First-principles data

Phosphorus-site tin (Sn_P) in ordered In0.25Al0.75P in P-43m (an ordered alloy) was studied in HSE06 hybrid DFT, where its distance between Sn and its nearest neighbor Al in the -1 charge state equals 2.54 Å and its magnitude of the Sn displacement from its lattice site for defect charge -1 equals 0.05 Å.